Task: estimate the r2SCAN+rVV10 result for a surface Al atom (bonded to 6 Ru and 4 Al, and to C of the adsorbate; level with the adsorbate-free surface's top heavy atom) beside intact adsorbed CH3 on clean RuAl(110) slab (coverage 1.00 per nm²).
Answer: shortest Al-Ru bond distance 2.55 Å, maximum bond distance r_max(Al–Ru) 2.60 Å, shortest Al–Al bond length 2.94 Å, maximum bond distance r_max(Al–Al) 2.97 Å and r(Al_surf–C_ads) 2.26 Å